Calculated properties

compound & space group & system & theory & remark & result \\
\hline
rhombohedral MgBe$_{2}$Zn$_{2}$S$_{5}$ & R3m & -3% biaxial strain in the (10-10) plane & SevenNet-l3i5 (machine-learned potential) & - & strain energy 14.52 meV/atom; mean in-plane normal stress in the tension-positive convention -4.261 GPa \\
rhombohedral LiLa$_{2}$FeO$_{6}$ & R$\bar{3}$ & -3% biaxial strain in the (11-20) plane, other dimensions held & HSE06 & not the ground state & magnetization M 0.30 μB/atom \\
orthorhombic Hf$_{2}$TiCrN$_{4}$ & Cmmm & - & PBEsol+DMFT & - & computed energy band gap 0.00 eV \\
Bi2Sb4Se9 & P-1 & - & B1WC & - & computed energy band gap 0.64 eV \\
trigonal Ta$_{4}$V$_{5}$ & P$\bar{3}$m1 & - & r2SCAN & - & density of states within about 0.2 eV of the Fermi energy 1.597 states/eV per atom; polycrystalline shear modulus in the Voigt-Reuss-Hill approximation 44.54 GPa; polycrystalline Young's modulus (Hill) 124.1 GPa; single-crystal elastic constant C11 250.4 GPa; single-crystal elastic constant C12 166.4 GPa; single-crystal elastic constant C13 168.7 GPa \\
CdMg3O4 & Pmm2 & - & PBEsol & - & real part of the complex refractive index at 193 nm 2.019; Im(ñ) at 193 nm 0.618; long-wavelength refractive index n$_{∞}$ averaged over polarisation directions 1.917 \\
Ir3CuN & Pm-3m & - & WC & - & density of states within about 0.2 eV of the Fermi energy 0.684 states/eV per atom \\
rhombohedral CdIrF$_{6}$ & R$\bar{3}$ & - & HSE06 & - & atomic volume 15.2 A^3/atom \\
cubic Ba$_{2}$ZnUO$_{6}$ & Fm$\bar{3}$m & - & HSE06 & - & computed lowest direct band-gap energy E$_{dir}$ 3.632 eV \\
cubic MgAuSb & F$\bar{4}$3m & +1% biaxial strain in the (001) plane & PBEsol & - & computed energy band gap 0.00 eV \\
trigonal Al$_{4}$NP$_{2}$As & P3m1 & - & GFN1-xTB (tight binding) & - & atomic volume 19.3 A^3/atom \\
RbK₂Cu₃Sb₂ & R3̄m & - & PBEsol & without LO-TO splitting & maximum zone-center phonon frequency (no LO-TO splitting) 253 cm^-1 \\